Simulation summary

Gold on the hafnium site in Hf1 Ni2 Si2 (I4/mmm, tetragonal) (1 of 5 replaced) was studied in DFT-HSE06, where its substitution energy equals 4.02 eV.

Within DFT-HSE06, Ge substituting for Al in PtZn2Al (P63/mmc) (1 in 8) is found to have a substitution energy of 0.87 eV.

Within DFT-r2SCAN, Zn substituting for In (site 2 of 4) in ScIn4Ga3N8 (Cm) (1 in 8) is found to have a substitution energy of 1.31 eV.

Aluminum on the indium site (site 3 of 4) in As7 Ga3 In4 (Cm, monoclinic) (1 of 12 replaced) was studied in vdW-DF-C09 (remark: doubtful: it includes the strain energy of another functional's geometry), where its substitution energy equals -0.57 eV.